gaseous Rh(Me-amd)(CO), name: carbonyl(N,N'-dimethylacetamidinato)rhodium / G0W0@ωB97X-D3(BJ)//ωB97X-D3(BJ) (remark: not checked against measurements) / ionization energy of occupied level 13, counted from the highest, degenerate levels grouped: 15.1 eV / ionization energy of occupied level 14, counted from the highest, degenerate levels grouped: 15.8 eV / ionization energy of occupied level 15, counted from the highest, degenerate levels grouped: 16.4 eV / ionization energy of occupied level 16, counted from the highest, degenerate levels grouped: 17.4 eV / ionization energy of occupied level 17, counted from the highest, degenerate levels grouped: 18.2 eV / ionization energy of occupied level 18, counted from the highest, degenerate levels grouped: 21.3 eV
reaction Al(CH3O)(CH3)2* → Al(CH3O)(CH3)* + CH3* on Al-terminated D0₂₃-ZrAl3(110) / r2SCAN+rVV10//rev-vdW-DF2 (remark: this method puts whole depositions too far uphill) / reaction energy for separately adsorbed reactants and products: -0.02 eV
bond-breaking step CH3OH* → CH2OH* + hydrogen adatom on molybdenum (110) with a preadsorbed CO density of 7.1 nm⁻², 1.12 nm² cell / RPBE//rev-vdW-DF2 (remark: not checked against measurements) / reaction energy for separately adsorbed reactants and products: 0.36 eV
gas-phase dissociative ionization e⁻ + NMe3 → NMe2⁺ (rearranged) + CH3 + 2 e⁻, parent molecule: trimethylamine / PBE0-D3(BJ)//ωB97X-D3(BJ) / thermochemical threshold Eth(0 K): 9.05 eV
short-circuited W(110)/Hf0.5Zr0.5O2(001)/W(110) capacitor with a polar Pca2_1 film, 8 cation planes thick, ordered alloy, bcc W strained to fit the film, abrupt single-domain model, polarization counted from cubic fluorite, with Mo in place of all the outermost cations and 1 O added for each outermost cation at its top interface, polarized toward the top interface / PBEsol on r2SCAN+rVV10 geometries (remark: not checked against measurements) / out-of-plane electric field E_film (negative if opposed to the polarization P): 3.3 MV/cm
atomic S on the Si/Ti-terminated C54-TiSi2(131) surface, axes a < b < c, 1.4 S atoms/nm², most stable site / rev-vdW-DF2 / maximum atomic displacement d_max in the host: 0.17 Å / energy cost of distorting the host lattice: 0.16 eV
TS2 of Ge-O bond cleavage in the GeO2 model cluster Ge(OGeH3)2(OH)-OGeH3 under aqueous acid hydrolysis with H3O⁺, 3 further explicit waters, etchant at 1 mol/L, associative path; at this point: H transfer / ωB97M-V/SMD//B3LYP-D4 / Wiberg bond order between the central Ge and the leaving O: 0.76 / IAO net charge q(Ge) of the central atom: 1.73 e / leaving O atom charge (IAO): -0.91 e
amorphous In-Zn oxide (In:Zn = 1:5), Zn atom (bonded to 4 O; to 5 O without the defect; 3.73 Å from the defect) at interstitial H (charge -1; as H on metal; nearest metals Zn at 1.6 Å, Zn at 1.6 Å, Zn at 2.6 Å, Zn at 2.7 Å and Zn at 2.9 Å) / LAK on r2SCAN geometries (remark: such values missed their lab check; a learned potential made the glass; the structure isn't a minimum in HSE06; usually not the lowest form at this charge; includes a lasting rearrangement of the glass) / zinc-67 quadrupolar coupling C_Q: -20.4 MHz
wurtzite zinc monoxide, Ru replacing Zn, net spin 0 μB at charge +2 and 1 μB at charge +1, in a metastable form at charge +1 / HSE06 (remark: a lower electronic state was found; such barriers missed their lab check, and real ones can be far lower) / classical hole trapping barrier from configuration-coordinate potential energy curves, defect charge +1 before capture: 0.13 eV
zincblende ZnO with 4.17% Sn and 4.17% charge-compensating vacancies on the cation sublattice, stress-free, one quasi-random Zn44Sn2O48 cell / LDA (remark: not checked against measurements) / unit-cell edge length a: 4.504 Å
amorphous oxide with a metal composition of In:Ga:Zn = 1:3:2, Ga atom (bonded to 4 O; 3.25 Å from the defect) (the highest in coupling of 3 such) at interstitial H (charge -1; as a hydroxyl; nearest metals Ga at 2.4 Å, Zn at 2.4 Å, In at 2.7 Å, Ga at 3.0 Å and Ga at 3.0 Å) / LAK on r2SCAN geometries (remark: such values missed their lab check; a learned potential made the glass; metals trap two of the electrons, and in HSE06 such forms are almost never as stable as charge +1; the sign means little, as η is near 1) / quadrupole interaction constant C_Q of the ⁷¹Ga nucleus: 20.8 MHz
hydroxylated bixbyite Y2O3(111), with 3.1 bridging OH per nm², after replacing 2.1 OH per nm² by Br, reaction OH(surface) + 1/2 Br2(g) → Br(surface) + 1/2 O2(g) + 1/2 H2(g), 1.94 nm² cell / RPBE//r2SCAN+rVV10 (remark: not checked against measurements) / integral reaction energy at this coverage, averaged from zero coverage: 1.08 eV
bare AlN(10-10) surface, band of the symmetric N-C stretch of CH3 bonded to N (the higher in wavenumber of 2 such; 3 modes per cell) at the reacting site after the step Hf(NMe2)4 → Hf(NMe2)3* + NMe2*, 0.9 nm² cell / HSE06-D3(BJ) (remark: the product may have lower forms) / ω_harm (intensity-weighted mean): 977 cm⁻¹
CF2 adsorbed on hydroxylated α-Al2O3(0001), with 5.1 terminal OH and 5.1 bridging OH per nm², coverage 0.73 per nm², intact / RPBE-D3//r2SCAN+rVV10 (remark: not checked against measurements; at best metastable, as a reacted form is lower in r2SCAN+rVV10; a bond of the surface opens) / adsorption energy, defined as E(adsorbate/surface) − E(surface) − E(free adsorbate): -0.73 eV
hydroxylated monoclinic ZrO2(-111) surface (4.5 bridging OH/nm²), Si atom (bonded to 2 H and 2 N, and to O of the surface) of intact adsorbed SiH2(NEt2)2, coverage 0.75 per nm² / r2SCAN ΔSCF on r2SCAN+rVV10 geometries (remark: not checked against measurements; a bond of the surface opens) / shift in Si 2p3/2 binding energy from Si bonded to 2 H and 2 N in gas-phase SiH2(NEt2)2: -0.40 eV / initial-state part of the Si 2p3/2 shift (relative to Si bonded to 2 H and 2 N in gaseous SiH2(NEt2)2): 1.10 eV / final-state (screening) part of the Si 2p3/2 shift (relative to Si bonded to 2 H and 2 N in gaseous SiH2(NEt2)2): -1.50 eV
GaAl7N8 (space group Cm), K replacing Al, an ordered alloy, on the 2a site with 4 N neighbours at a mean 1.90 Å / DD-RSH-CAM / (2+/1+) charge transition level above the VBM: 1.09 eV / (2+/1+) charge transition level below the CBM: 4.89 eV / (1+/0) charge transition level above the VBM: 1.66 eV / (1+/0) charge transition level below the CBM: 4.33 eV
near-surface diffusion of atomic O into the Ru(0001) slab, the most weakly bound atom of an adsorbed layer of 10.5 O atoms/nm² (6 per cell), with the others left on the surface, from its most stable site on the surface to that up to 2.15 Å deep / r2SCAN+rVV10 + harmonic transition-state theory on rescaled rev-vdW-DF2 geometries and vibrations (remark: not checked against measurements) / log₁₀ rate constant (s⁻¹) at 200 °C: -28.4 / log₁₀ rate constant (s⁻¹) at 300 °C: -21.2 / log₁₀ rate constant (s⁻¹) at 400 °C: -16.1
gaseous Ge(OEt)2, name: diethoxogermanium / G0W0@ωB97X-D3(BJ)//ωB97X-D3(BJ) (remark: not checked against measurements) / ionization energy of occupied level 14, counted from the highest, degenerate levels grouped: 20.4 eV / ionization energy of occupied level 15, counted from the highest, degenerate levels grouped: 23.9 eV / ionization energy of occupied level 16, counted from the highest, degenerate levels grouped: 30.3 eV
HfB2 (hafnium diboride) (space group P6/mmm), La replacing Hf, rich limits set by the pure elements or spontaneous vacancies, ignoring other compounds / PBEsol on r2SCAN geometries (remark: not checked against measurements; may not be converged with the cell's size) / dissolution energy of La from bulk La (Hf-rich): 4.62 eV / dissolution energy of La from bulk La (B-rich): 1.39 eV
amorphous Al2O3 on amorphous In3GaZn2O8, Zn atom (bonded to 4 O at 1.91 to 2.00 Å; 2.4 Å from the defect's centre; 6.6 Å into the amorphous In3GaZn2O8 from the interface) at interstitial H (charge +1; 6.8 Å into the amorphous In3GaZn2O8 from the interface) in a stack / PBEsol ΔSCF on HSE06 geometries (remark: atoms' shifts narrowly missed their lab check; one small model of the interface) / EB − ⟨EB⟩ for Zn 2p (average taken inside the amorphous In3GaZn2O8 without the defect): 0.48 eV / initial-state component of the Zn 2p binding-energy shift, referenced to the average peak position inside the pristine a-In3GaZn2O8: 0.39 eV / screening contribution to the Zn 2p binding-energy shift with respect to the average inside the a-In3GaZn2O8 without the defect: 0.09 eV
isolated Co adatom at the A-type step (square microfacet) of Ir(111) / transition-state theory on PBEsol with r2SCAN+rVV10's prefactor (remark: the same calculation in r2SCAN+rVV10 missed its lab check on barriers) / terrace hopping rate per path at 25 °C: 2.4e+07 s⁻¹ / terrace hopping rate per path at 100 °C: 2.5e+08 s⁻¹ / terrace hopping rate per path at 250 °C: 3.4e+09 s⁻¹ / terrace hopping rate per path at 400 °C: 1.5e+10 s⁻¹
Ni3Si (space group Pm-3m), P trapped at a vacancy of Si, P next to 12 Ni, including the vacancy's formation, P taken from PH3 with release of H2, removed Si referred to the pure element / RPBE on rescaled r2SCAN geometries (remark: not checked against measurements) / solution energy E_sol excluding zero-point energy: 0.84 eV / E_sol incl. r2SCAN ZPE: 0.65 eV
beta-Si3N4 (space group P63/m), B on Si's site next to O on N's site, on the N site with 3 Si neighbours at a mean 1.73 Å, net spin 0 μB at charge 0 and 1 μB at charge -1 / HISS (remark: one charge is never the lowest (negative U); this method missed its lab check) / (0/1-) charge transition level above the VBM: 6.23 eV / (0/1-) charge transition level below the CBM: 0.39 eV
CoSi2 (cobalt disilicide) (space group Fm-3m), randomly distributed substitutional Ar on Co sites, 2.9 per 100 lattice sites, or 9% of the Co sites / r2SCAN on PBEsol geometries (remark: many defects may have changed form on relaxing) / approximate percentage of the projected density of states at EF on Co atoms: 73 % / approximate percentage of the projected density of states at EF on Si atoms: 26 % / approximate percentage of the projected density of states at EF on Ar atoms: 1 %
amorphous oxide with a metal composition of In:Ga:Zn = 3:2:1, Ga atom (bonded to 5 O at 1.88 to 1.99 Å), defect-free, quenched sample 4 / LAK on r2SCAN geometries (remark: such values missed their lab check; a learned potential made the glass) / quadrupole interaction constant C_Q of the ⁷¹Ga nucleus: 24.8 MHz
Al7BN8 (space group Cm), Cd replacing Al, an ordered alloy, on the 4b site with 4 N neighbours at a mean 1.90 Å / DD-RSH-CAM (remark: this charge state isn't settled) / minimum Cd–N interatomic distance in charge state -3: 2.12 Å / magnitude of the Cd displacement from its lattice site for defect charge -3: 0.08 Å
α-cristobalite SiO2(101) slab terminated by 4.9 single Si–OH groups per nm² of surface, etch step (*NH)SiF2(CH3) + H2O(g) → *NH2 + SiF2(CH3)(OH)(g) (H2O breaking the last Si-N back bond), 1.63 nm² cell / transition-state theory on HSE06-D3(BJ)//r2SCAN+rVV10 (remark: r2SCAN+rVV10 missed its lab check on barriers) / common logarithm of the rate in s⁻¹ per empty site for crossing the barrier from the gas at 1 Torr and 25 °C: -7.8 / common logarithm of the rate in s⁻¹ per empty site for crossing the barrier from the gas at 1 Torr and 250 °C: -3.6 / common logarithm of the rate in s⁻¹ per empty site for crossing the barrier from the gas at 1 Torr and 600 °C: -1.2 / log10 of the rate constant in s⁻¹ for reaction from the adsorbed state at 25 °C: -6.8 / log10 of the rate constant in s⁻¹ for reaction from the adsorbed state at 250 °C: 1.6 / log10 of the rate constant in s⁻¹ for reaction from the adsorbed state at 600 °C: 6.0
monoclinic hafnium(IV) oxide (space group P2_1/c), interstitial As atom, charge +3 / PBEsol / on-site IFC of As (softest axis): 23.6 eV/Å² / on-site force constant of As along the intermediate principal axis: 29.9 eV/Å² / largest eigenvalue of the on-site force-constant matrix of As: 42.2 eV/Å²
polar orthorhombic HfO2 (space group Pca2_1) with 6.25% of the cations replaced by Ba and 6.25% by W, stress-free, one quasi-random Hf28Ba2W2O64 cell, single domain, axis 1 the long one and 3 along the polarization as counted from fluorite / HSE06 (remark: not checked against measurements) / elastic stiffness C11: 174 GPa / elastic stiffness C22: 314 GPa / elastic stiffness C33: 334 GPa / elastic stiffness C23: 105 GPa / elastic stiffness C13: 42 GPa / elastic stiffness C12: 64 GPa
anatase-type TiO2 with 4 substitutional V and 1 vacancy, all on the Ti sublattice, per 12-formula-unit cell, lowest arrangement found, stress-free, space group P1 / r2SCAN+rVV10 (remark: not checked against measurements) / mean bond distance around Ti: 1.941 Å / shortest Ti–X bond (X = any bonded atom): 1.859 Å / effective coordination number of Ti: 5.9 / maximum Ti displacement from the ideal position: 0.11 Å / mean bond distance around V: 1.762 Å / shortest V–X bond (X = any bonded atom): 1.622 Å
Si(110), with one H on each top Si atom, C atom (in C5H3F6O2; bonded to 3 F and C; one of 2 alike) of reacted hexafluoroacetylacetone (enol) (turned into C5H3F6O2 (with H from the slab, on Si)), coverage 0.80 per nm² / HSE06 ΔSCF on r2SCAN+rVV10 geometries (remark: not checked against measurements; other products may be lower) / core-level C 1s binding-energy shift relative to C bonded to 3 F and C in gaseous Hhfac, a mean over 2 such atoms: -2.00 eV
wurtzite gallium mononitride, interstitial Mo atom, charge +3, spin 3/2, about Cs symmetry, nucleus: Ga with 4 N at 1.82 to 2.21 Å, 1 Mo at 2.48 Å and 1 Ga at 2.62 Å, 2.48 Å from the atom with the most spin / HSE06 / nuclear quadrupole coupling constant (NQCC) of gallium-69: -62.1 MHz / η_EFG: 0.62 / atomic spin population (Voronoi partitioning): 0.042 electrons / s contribution to the site's PAW-sphere spin magnetisation: -0.003 electrons / atomic p spin population ρp (PAW sphere): 0.010 electrons / d-orbital spin population in the atom's PAW sphere: 0.016 electrons